Calculated properties

Compound; Symmetry; Case; Functional; Ionization potential (IP) [eV]
(112̄0) hexagonal ordered BaZnSi₀.₅Sn₀.₅ surface; P6̄m2, #187; 4.5 Å thick layer; DFT (LDA); 2.7
(100) tetragonal Ag₂CdSiS₄ surface; I4̄2m, #121; 5.5 Å thick layer; DFT (LDA); 6.0